First-principles data

## Ni9CuSb2 (space group #123)
r2SCAN meta-GGA results
occupation n_5p per Sb atom: 3.5
normalized first moment of the occupied Sb 5p projected density of states about EF: -5.37 eV

## Rb2Sc2HfTe6 (space group #12)
r2SCAN+rVV10 results
occupation n_4p per Rb atom: 6.0
DOS-weighted average of E − E_VBM over occupied Rb 4p states: -11.87 eV
occupation n_3d per Sc atom: 1.7
occupation n_5d per Hf atom: 2.7
occupation n_5s per Te atom: 1.8
DOS-weighted average of E − E_VBM over occupied Te 5s states: -10.76 eV

## C5H6ClCrNO3 (space group #9)
r2SCAN+rVV10 results
occupation n_2p per C atom: 2.8
DOS-weighted average of E − E_VBM over occupied C 2p states: -4.13 eV
occupation n_2p per O atom: 4.6
DOS-weighted average of E − E_VBM over occupied O 2p states: -1.74 eV
occupation n_3p per Cl atom: 5.4
DOS-weighted average of E − E_VBM over occupied Cl 3p states: -1.47 eV

## ZrTi2Te4 (space group C2/m)
r2SCAN+rVV10 results
occupation n_5p per Te atom: 4.5
normalized first moment of the occupied Te 5p projected density of states about EF: -3.68 eV

## LiAc3Cr2O9 (space group #5)
r2SCAN+U results
occupation n_3d per Cr atom: 3.9
DOS-weighted average of E − E_VBM over occupied Cr 3d states: -3.12 eV
occupation n_6d per Ac atom: 1.0
DOS-weighted average of E − E_VBM over occupied Ac 6d states: -3.21 eV
occupation n_5f per Ac atom: 0.4
DOS-weighted average of E − E_VBM over occupied Ac 5f states: -2.73 eV

## Mg2MnVO6 (space group #1)
r2SCAN+U results
occupation n_3d per Mn atom: 4.9
DOS-weighted average of E − E_VBM over occupied Mn 3d states: -3.93 eV
occupation n_3d per V atom: 2.8
DOS-weighted average of E − E_VBM over occupied V 3d states: -4.80 eV
occupation n_2p per O atom: 5.1
DOS-weighted average of E − E_VBM over occupied O 2p states: -3.66 eV

## BaSrAs2 (space group #8)
r2SCAN+rVV10 results
occupation n_5p per Ba atom: 6.0
normalized first moment of the occupied Ba 5p projected density of states about EF: -13.98 eV
occupation n_4s per As atom: 1.8
normalized first moment of the occupied As 4s projected density of states about EF: -10.53 eV
occupation n_4p per As atom: 4.4
normalized first moment of the occupied As 4p projected density of states about EF: -2.56 eV

## BaMgCuGa (space group #160)
r2SCAN meta-GGA results
occupation n_4p per Ga atom: 3.4
normalized first moment of the occupied Ga 4p projected density of states about EF: -1.98 eV

## Y2TiAlN (space group P4/mmm)
r2SCAN meta-GGA results
occupation n_4d per Y atom: 2.0
normalized first moment of the occupied Y 4d projected density of states about EF: -2.18 eV
occupation n_3d per Ti atom: 2.6
normalized first moment of the occupied Ti 3d projected density of states about EF: -1.70 eV
occupation n_3p per Al atom: 2.5
normalized first moment of the occupied Al 3p projected density of states about EF: -1.70 eV

## Nb8Ni2PdSb4 (space group #121)
r2SCAN meta-GGA results
occupation n_5s per Sb atom: 1.4
normalized first moment of the occupied Sb 5s projected density of states about EF: -10.47 eV
occupation n_5p per Sb atom: 3.4
normalized first moment of the occupied Sb 5p projected density of states about EF: -3.88 eV

## Sc2AuSn (space group #139)
r2SCAN meta-GGA results
occupation n_5p per Sn atom: 3.3
normalized first moment of the occupied Sn 5p projected density of states about EF: -2.89 eV

## Sc4Fe3In16 (space group #123)
r2SCAN meta-GGA results
occupation n_3d per Sc atom: 1.9
normalized first moment of the occupied Sc 3d projected density of states about EF: -1.77 eV
occupation n_3d per Fe atom: 6.8
normalized first moment of the occupied Fe 3d projected density of states about EF: -2.60 eV
occupation n_5s per In atom: 1.1
normalized first moment of the occupied In 5s projected density of states about EF: -5.95 eV

## Na2LiAs2 (space group #12)
r2SCAN meta-GGA results
occupation n_4s per As atom: 1.7
normalized first moment of the occupied As 4s projected density of states about EF: -10.30 eV
occupation n_4p per As atom: 4.1
normalized first moment of the occupied As 4p projected density of states about EF: -2.19 eV

## Mg2Ir4In2B (space group #139)
r2SCAN meta-GGA results
occupation n_2p per B atom: 2.6
normalized first moment of the occupied B 2p projected density of states about EF: -5.21 eV

## AgAu4In (space group #65)
r2SCAN meta-GGA results
occupation n_5p per In atom: 2.5
normalized first moment of the occupied In 5p projected density of states about EF: -4.04 eV

## LaIr5P2 (space group #71)
r2SCAN meta-GGA results
occupation n_3p per P atom: 3.4
normalized first moment of the occupied P 3p projected density of states about EF: -6.04 eV

## Cu2VTe3 (space group #12)
r2SCAN meta-GGA results
occupation n_5p per Te atom: 4.5
normalized first moment of the occupied Te 5p projected density of states about EF: -3.02 eV

## Na3Cm2(BO3)3 (space group #38)
r2SCAN meta-GGA results
occupation n_2p per O atom: 4.9
DOS-weighted average of E − E_VBM over occupied O 2p states: -3.23 eV

## Mg3Pd2Sn (space group #123)
r2SCAN meta-GGA results
occupation n_4d per Pd atom: 9.7
normalized first moment of the occupied Pd 4d projected density of states about EF: -3.36 eV
occupation n_5s per Sn atom: 1.7
normalized first moment of the occupied Sn 5s projected density of states about EF: -7.13 eV
occupation n_5p per Sn atom: 3.2
normalized first moment of the occupied Sn 5p projected density of states about EF: -3.12 eV

## Eu6AsO12 (space group #148)
r2SCAN meta-GGA results
occupation n_5d per Eu atom: 1.2
normalized first moment of the occupied Eu 5d projected density of states about EF: -2.91 eV
occupation n_4f per Eu atom: 6.2
normalized first moment of the occupied Eu 4f projected density of states about EF: -1.05 eV
occupation n_4s per As atom: 0.7
normalized first moment of the occupied As 4s projected density of states about EF: -9.04 eV

## Ca5MgZn2 (space group #140)
r2SCAN meta-GGA results
occupation n_3d per Zn atom: 10
normalized first moment of the occupied Zn 3d projected density of states about EF: -7.31 eV

## Cs2NbBr5Cl (space group #107)
r2SCAN+rVV10 results
occupation n_5p per Cs atom: 6.0
DOS-weighted average of E − E_VBM over occupied Cs 5p states: -8.08 eV
occupation n_4d per Nb atom: 3.6
occupation n_4p per Br atom: 5.4
DOS-weighted average of E − E_VBM over occupied Br 4p states: -2.97 eV
occupation n_3p per Cl atom: 5.4

## RbNTeO3F4 (space group P-1)
r2SCAN meta-GGA results
occupation n_4p per Rb atom: 6.0
DOS-weighted average of E − E_VBM over occupied Rb 4p states: -8.11 eV
occupation n_2p per N atom: 1.8
DOS-weighted average of E − E_VBM over occupied N 2p states: -7.54 eV
occupation n_5s per Te atom: 1.6
DOS-weighted average of E − E_VBM over occupied Te 5s states: -8.14 eV

## NiTiO3 (space group P1)
r2SCAN+U results
occupation n_3d per Ni atom: 8.2
DOS-weighted average of E − E_VBM over occupied Ni 3d states: -3.17 eV
occupation n_3d per Ti atom: 1.9
DOS-weighted average of E − E_VBM over occupied Ti 3d states: -4.14 eV
occupation n_2p per O atom: 5.0
DOS-weighted average of E − E_VBM over occupied O 2p states: -3.57 eV